Q: What does ωB97X-D3(BJ) give for gaseous LaCl3(PH3) (name: trichloro(phosphine)lanthanum)?
A: The La Hirshfeld charge is 0.76 e, the Hirshfeld charge q(Cl) per atom is -0.34 e and the q_Hirshfeld(PH3) is 0.27 e.

Q: What does ωB97M-V//ωB97X-D3(BJ) give for an intermediate minimum on the potential energy surface for the gas-phase ligand exchange Ga(CH3)3 + AlCl3 → Ga(CH3)2Cl + Al(CH3)Cl2 (singlet, with both the old and the new bonds) (remark: not checked against measurements)?
A: The H_rel (298 K, separated reactants as zero) is -98.3 kJ/mol.

Task: estimate the DFT-r2SCAN result for a Ga atom (neighbours O at 1.87, 1.89, 2.05 and 2.12 Å; H at 1.56 Å; nearest metal Zn at 2.89 Å; 1.56 Å from the defect) at an O vacancy holding one H (charge -1; as H on metal; the missing O was bonded to 1 In and 3 Ga; nearest metals Ga at 2.0 Å, Ga at 2.2 Å, Ga at 2.5 Å, In at 2.5 Å and In at 2.9 Å) in amorphous InGaZnO4 (remark: not checked against measurements; a learned potential made the glass; metals trap two of the electrons, and in HSE06 such forms are almost never as stable as charge +1; without the cell's charged background, about 0.2 eV higher per unit of positive charge; with the core hole its sign may differ).
Answer: Ga 1s BE shift (initial state only) vs. mean Ga BE of the defect-free film -0.15 eV and initial-state contribution to the Ga 1s binding energy shift, referenced to the same atom with no defect present -0.23 eV

Task: estimate the ωB97M-V//PBE0-D3(BJ) result for the gas-phase reaction Si(CH3)3(OC(CH3)(CHC(CH3)(O))) → Si(CH3)3(OH) + CH3C(O)CHCCH2 (remark: this method missed its lab check on main-group barriers).
Answer: activation enthalpy at 298 K (one step) 306.6 kJ/mol

Q: What does r²SCAN+rVV10 give for orthorhombic antipolar HfO2 (space group No. 61, Pbca) containing indium on 3.12% and niobium on 3.12% of its cation sites (stress-free, one quasi-random Hf30InNbO64 cell) (remark: not checked against measurements)?
A: The energy relative to the polar orthorhombic Pca2_1 phase is -19.7 meV per formula unit.

Task: estimate the DD-PBE0 on HSE06 geometries result for In on Si's site next to a vacancy of Si in diamond cubic Si in Fd-3m (charge -1, spin 1, about D3d symmetry, nucleus: Si with 3 Si at 2.35 to 2.39 Å and 1 In at 2.83 Å, with the most spin, mean of 6 alike).
Answer: ∫(ρ↑ − ρ↓) dV over the atom's Voronoi cell 0.181 electrons

Task: estimate the DFT-HSE06 result for the N_O defect in a-In-Ga-Zn-O with a cation ratio of In:Ga:Zn = 3:1:2 (at an O site originally bonded to In at 2.07 Å, In at 2.13 Å, In at 2.15 Å) (remark: a learned potential made the glass; not checked against measurements, and a related check on crystals missed; a single hole may be bound too weakly; one site in one model; includes a lasting rearrangement of the glass).
Answer: U_eff 0.94 eV

Q: What does harmonic transition-state theory on r²SCAN+rVV10//rev-vdW-DF2 give for MoOCl4* → MoOCl3* + Cl* on Mo(110) precovered with 5.3 NH/nm² (1.12 nm² cell) (remark: the same calculation in rev-vdW-DF2 missed its lab check on clean surfaces' barriers; the layer rearranges into a higher form than its reference, and a lower one may exist; a pose with a barely broken bond is lower; an adsorbed state may be short-lived; it may split as it lands; no saddle, as the path falls straight to the products; may be too fast, as any rise to the separated fragments isn't counted)?
A: The log10 of the rate constant of the forward reaction in s⁻¹ at 200 °C is 12.5, the log10 of the rate constant of the forward reaction in s⁻¹ at 300 °C is 12.5 and the log10 of the rate constant of the forward reaction in s⁻¹ at 400 °C is 12.5.

Q: What does HSE06-D3(BJ)//r²SCAN+rVV10 give for the reaction P (adatom) + Si (top layer) → P (top layer) + Si (adatom) (incorporation of an adatom) on biaxially strained (−3.0%) clean Si(001)-(2×1) (2.22 nm² cell) (remark: not checked against measurements)?
A: The ΔE_inc (negative if favourable) is -0.47 eV.

Q: What does r²SCAN on HSE06 geometries give for a Ti-on-Sn substitution (TiSn) in rutile stannic oxide (charge +1, spin 1/2, about C2v symmetry, nucleus: Sn with 6 O at 2.02 to 2.20 Å, 2.2 Å from the atom with the most spin, mean of 2 alike) (remark: the isotropic part lacks core polarization)?
A: The isotropic component of the tin-119 hyperfine tensor is 127 MHz and the anisotropic ¹¹⁹Sn hyperfine coupling constant b (A∥ = a + 2b) is 5.57 MHz.

Q: What does r²SCAN-D4//ωB97X-D3(BJ) give for the In + O2CH dissociation channel of the isolated In(O2CH) molecule (remark: not checked against measurements)?
A: The bond dissociation energy at 0 K is 4.24 eV.

Task: estimate the HSE06+D3(BJ)//r²SCAN+rVV10 result for Rh6 cluster adsorbed on monolayer MoSe2 (unreacted with the surface) (remark: the same calculation in r2SCAN+rVV10 missed its lab check; the flat form isn't level).
Answer: energy of the heaped or upright form less the flat-lying form -0.53 eV

Task: estimate the r²SCAN-D4//ωB97X-D3(BJ) result for the polar dissociation of an isolated AlCl(OSiH3) molecule to AlCl⁺ and SiH3O⁻ by electron impact (remark: not checked against measurements).
Answer: 0 K thermochemical threshold energy 9.72 eV

Task: estimate the HSE06-D3(BJ)//r²SCAN+rVV10 result for the reaction MoCl5 → MoCl4* + Cl* at a full inhibitor layer of hexafluoroacetylacetone (enol) (bound by Hhfac + OH* → C5HO2F6* + H2O; 2.7 per nm²), less one molecule per cell, on amorphous Al2O3 with 7.2 OH per 100 Å² of surface (1.11 nm² cell) (remark: not checked against measurements; in the adsorbed product the ligand only bridges to the surface; one patch of a glass that a learned potential made; the slab has a lower form).
Answer: adsorbed-product state energy with respect to the isolated reactants -0.48 eV

Q: What does rev-vdW-DF2//r²SCAN+rVV10 give for the reaction HBr(g) → Br(surface) + 1/2 H2(g) on gold (100) surface, bare before adsorption, with 3.0 × 10¹⁴ Br atoms/cm² adsorbed (1.34 nm² cell) (remark: r2SCAN+rVV10 missed its lab check)?
A: The mean reaction energy between zero coverage and this coverage is -0.84 eV.

Task: estimate the PBE0-D3(BJ) result for the gas-phase reaction La(SiH3)Cl2 → LaCl2 + SiH3.
Answer: length of the La-Si bond to the dissociating ligand before dissociation 3.032 Å, total Wiberg-Mayer bond order to the leaving ligand 0.85, k_rel (relaxed force constant) of the bond undergoing dissociation 75 N/m, sum of Bader atomic charges over the leaving ligand in the reactant -0.58 e and De to unrelaxed fragments 241 kJ/mol

Q: What does PBE0-D3(BJ)//ωB97X-D3(BJ) give for dissociative electron attachment to gas-phase LaH2(NH2) yielding H⁻ and LaH(NH2) (remark: not checked against measurements)?
A: The 0 K thermochemical threshold energy is 2.23 eV.

Task: estimate the transition-state theory on rev-vdW-DF2//r²SCAN+rVV10 result for MoCl5 adsorbed on bare WC(0001), ending in W (0.88 nm² cell) (remark: not checked against measurements; a lower, reacted state exists; the adsorbed molecule has a nearly broken bond).
Answer: Arrhenius activation energy of molecular desorption at 250 °C 5.84 eV, lg(k_des/s⁻¹), molecular desorption, T = 150 °C -50.8, lg(k_des/s⁻¹), molecular desorption, T = 250 °C -37.5, lg(k_des/s⁻¹), molecular desorption, T = 350 °C -28.5 and lg(k_des/s⁻¹), molecular desorption, T = 450 °C -22.0

Q: What does harmonic transition-state theory on r²SCAN+rVV10//rev-vdW-DF2 give for the reaction cyclo[CCHCHCHCH]* → cyclo[CCCHCHCH]* + H* on Al/Sc-terminated Al3Sc(111) (remark: the same calculation in rev-vdW-DF2 missed its lab check on barriers)?
A: The log10 of the rate constant of the forward reaction in s⁻¹ at 200 °C is 0.5, the log10 of the rate constant of the forward reaction in s⁻¹ at 300 °C is 2.7, the log10 of the rate constant of the forward reaction in s⁻¹ at 400 °C is 4.2 and the base-10 logarithm of the per-site reverse rate constant in s⁻¹ at 300 °C and unit coverages is 0.6.

Task: estimate the r²SCAN+rVV10 result for TiBr4 adsorbed on bare Cu(111) (coverage 1.14 per nm², intact).
Answer: total Bader charge summed over the adsorbate atoms, net of nuclear charge -0.50 e and change in work function on adsorption (ΔΦ) -0.14 eV

Task: estimate the LC-ωPBE-D3(BJ)/SMD//B3LYP-D4 result for the aqueous reaction Al(OH)2(H2O)-OSi(OH)3 + F⁻ (Al–O cleavage, Al silicate cluster model) (3 further explicit waters, etchant at 1 mol/L, a path on which the metal first binds the new group) (remark: this method missed its lab check; the change with temperature is unreliable; the metal has fewer neighbors than in many solids, so may react far more easily than its film; the metal may hold too few waters; ωB97M-V's barriers on metals are below measured ones; forms with a further bridge, which can be much lower, were left out).
Answer: common logarithm of the transition-state theory (TST) rate per bond per second in 1 molar etchant at 80 °C 3.1

Task: estimate the PBEsol on HSE06 geometries result for the mean line of the regular O atoms inside the amorphous SiO2 on the channel's lower face in a stack of Hf0.5Zr0.5O2/SiO2 bilayer on (001) silicon (remark: one small model of the interface).
Answer: standard deviation of the initial-state O 1s core-level shift across atoms 0.32 eV

Task: estimate the RPBE result for the Σ3 (55-1)/(117)[1-10] asymmetric tilt grain boundary in fluorite NiSi2 (remark: not checked against measurements; the cut leaves faces that lie above the crystal's plain ones).
Answer: work of separation (W_sep) 1.74 J m⁻²

Task: estimate the DFT (LDA) result for halite-type GaN with erbium replacing 25% of the host cations (stress-free, one quasi-random Ga36Er12N48 cell) (remark: not checked against measurements).
Answer: a 4.397 Å

Task: estimate the TASK on r²SCAN geometries result for InGaZnO4 (R3m) with Ti on 6.25% of the Zn sites (7.7×10²⁰ cm⁻³) (crystal with Ga and Zn in separate layers, periodic array of neutral dopants, at the undoped r2SCAN lattice, no spin-orbit coupling) (remark: not checked against measurements).
Answer: doping-induced valence band edge shift (aligned at the host cores) -0.073 eV, Bloch spectral weight of the VB edge 80 %, percentage contribution of titanium to the valence band maximum (VBM) 0.2 %, ΔE_CBM (doped minus undoped, host cores aligned) -0.063 eV, Bloch character retained by the conduction band edge 99 % and atom-projected weight of Ti at the conduction band edge EC 0.3 %

Task: estimate the B2GP-PLYP-D3(BJ)//ωB97X-D3(BJ) result for gaseous Mo(NtBu)(OH)⁺ (triplet, cation of: (tert-butylimido)(hydroxo)molybdenum) (remark: the singlet is spin-contaminated, so the true gap is probably about twice this; spin-contaminated).
Answer: ΔE_elec(singlet − triplet) 0.09 eV

Task: estimate the RPBE result for a Ge dangling bond with three Ge back-bonds in the near-interface region of Ge(001) covered by GeO2 (1.5 Å into the Ge from interface 2, total charge 0, reaction: Ge-H → bare Ge + H on a nearby anion) (remark: one path at one site in one model; not checked against measurements).
Answer: activation energy of the forward reaction 0.45 eV, back-reaction barrier, Eb,rev 0.18 eV and reaction energy (negative = exothermic) 0.27 eV

Q: What does rev-vdW-DF2//r²SCAN+rVV10 give for the etch reaction LaF3(s) + 3 C2H6(g) → La(C2H5)3(g) + 3 HF(g) of bulk LaF3 crystal in P-3c1 (remark: only r2SCAN+rVV10 has a lab check's verdict)?
A: The net reaction energy per atom removed is 12.19 eV.

Task: estimate the rev-vdW-DF2//r²SCAN+rVV10 result for an inhibitor layer of trimethylamine (bound by NMe3 → C3H8N* + ½ H2) on clean (100)-oriented TiN surface (1.78 nm² cell) (remark: r2SCAN+rVV10 missed its lab check on layers' densities and losses; its electronic state is in doubt; this layer may not form).
Answer: reaction energy per molecule for raising the grafting density from 0 to 0.6 nm⁻² -0.22 eV, reaction energy per molecule for raising the grafting density from 0.6 to 1.1 nm⁻² -0.28 eV, reaction energy per molecule for raising the grafting density from 1.1 to 1.7 nm⁻² -0.30 eV, reaction energy per molecule for raising the grafting density from 1.7 to 2.2 nm⁻² -0.35 eV, reaction energy per molecule for raising the grafting density from 2.2 to 2.8 nm⁻² -0.17 eV and reaction energy per molecule for raising the grafting density from 2.8 to 3.4 nm⁻² 0.76 eV

Q: What does PBE0-D3(BJ)/SMD//B3LYP-D4 with no outer waters give for the aqueous conversion of [Sn(C6H4O2)(H2O)2] (distorted seesaw, singlet, ligand bound by 2 phenolic O) to [Sn(C6H4O2)] (bent, singlet, ligand bound by 2 phenolic O) (balanced by liquid water; ligand, in any protonation state: catecholate) (remark: not checked against measurements)?
A: The ΔG⦵ at 25 °C is 6.5 kJ/mol.

Q: What does r²SCAN+rVV10 give for the reaction [C4H12NSi]H* + MoCl5 → [C4H12NSi]MoCl4* + HCl at a full inhibitor layer of bis(dimethylamino)dimethylsilane (bound by SiMe2(NMe2)2 + 2 H* → SiC4H13N* + C2H7N; 2.0 per nm²) on amorphous WO3 with an OH density of 4.1 nm⁻², as a model of native W oxide (1.46 nm² cell) (remark: one patch of a glass that a learned potential made; other bonds change too; the reference layer relaxed to a lower form)?
A: The interatomic distance between the reacting hydrogen and chlorine atoms at the transition state is 1.44 Å, the interatomic distance between the reacting molybdenum and nitrogen atoms at the transition state is 2.00 Å, the interatomic distance between the reacting nitrogen and hydrogen atoms at the transition state is 1.46 Å and the interatomic distance between the reacting molybdenum and chlorine atoms at the transition state is 2.84 Å.

Task: estimate the HSE06-D3(BJ)//r²SCAN+rVV10 result for the reaction O-H* + Hf(NEtMe)4 → O-Hf(NEtMe)3* + HNEtMe (Hf(NEtMe)4 = tetrakis(ethylmethylamido)hafnium) at a full inhibitor layer of (dimethylamino)trimethylsilane (bound by SiMe3(NMe2) + H* → SiC3H9* + C2H7N; 2.8 per nm²) on amorphous SiO2 with 4.1 OH per 100 Å² of surface (1.45 nm² cell) (remark: not checked against measurements; one patch of a glass that a learned potential made; the separated products may be too high; the slab has a lower form).
Answer: ΔE_rxn (separated reactants → separated products) 0.25 eV